{"formula": "Ti at the Cu(111)/α-quartz SiO2(0001) coincidence interface with O-terminated SiO2", "case": "solute coverage 1 atom per 0.66 nm², 4:1 coincidence cell, 0° rotation, SiO2 strained 2.8% and 2.8%", "xc": "PBEsol", "remark": "not checked against measurements; an idealized interface, with no sites tried inside the SiO2", "segregation energy at the preferred site with respect to the substitutional position in bulk Cu (negative = exothermic) [eV]": -3.29}
{"formula": "a shorted capacitor of polar (Pca21) Hf0.5Zr0.5O2 (001) between Ti-ended TiN(111) electrodes", "case": "10 cation planes thick, ordered alloy, rock-salt TiN strained to fit the film, abrupt single-domain model, polarization counted from cubic fluorite", "xc": "PBEsol with a finer k-mesh on r2SCAN+rVV10 geometries", "remark": "the same calculation in HSE06 missed its lab check; the film became distorted at an interface", "electron Schottky barrier height with polarization pointing away from the interface [eV]": 0.68, "conduction-band offset from the electrode Fermi level (P toward the interface) [eV]": 0.42, "hole injection barrier at the electrode from which the polarization points away [eV]": 3.34, "Φp (P pointing toward the interface) [eV]": 3.60}
{"formula": "gaseous B(CH2Ph)Cl2", "case": "name: (benzyl)dichloroborane", "xc": "binary-encounter-Bethe (BEB) theory on Hartree-Fock orbitals with an ωB97M-V threshold", "remark": "not checked against measurements", "total electron-impact ionization cross section Q_ion(70 eV) [Å²]": 22.2, "total electron-impact ionization cross section Q_ion(100 eV) [Å²]": 21.5, "total electron-impact ionization cross section Q_ion(200 eV) [Å²]": 17.0, "total electron-impact ionization cross section Q_ion(500 eV) [Å²]": 9.90, "total electron-impact ionization cross section Q_ion(1000 eV) [Å²]": 5.98}
{"formula": "Hf(NMe2)4 adsorbed on Ge(100)-(2×1), with one OH and one H on each dimer, and every OH on the same side of the row", "case": "coverage 0.78 per nm², reacted: HfC8H26N4O (with H2O from the surface, on Ge and O)", "xc": "HSE06-D3//r2SCAN+rVV10", "remark": "not checked against measurements; other products may be lower", "energy change on reactive adsorption of the gas-phase molecule (negative if exothermic) [eV]": -2.62}